Simulation summary

* amorphous InGaZnO4 of low density (4.75 g/cm³), In atom (neighbours O at 2.06, 2.11, 2.17, 2.19 and 2.25 Å; nearest metal Zn at 2.99 Å; 4.74 Å from the defect) at an O vacancy (charge +1; the missing O was bonded to 2 In and 1 Ga; nearest metals Ga at 1.8 Å, In at 2.3 Å, In at 2.6 Å, Zn at 2.7 Å and Ga at 3.1 Å): LAK on r2SCAN geometries (remark: not checked against measurements; a learned potential made the glass; the isotropic part lacks core polarization; this form is never the stable one in HSE06) Fermi contact term for ¹¹⁵In 67.0 MHz, ¹¹⁵In hyperfine interaction along the principal axis of weakest coupling 64.9 MHz, principal value of A(¹¹⁵In) with the second-largest magnitude 65.1 MHz, ¹¹⁵In hyperfine coupling tensor principal component (largest in magnitude) 71.0 MHz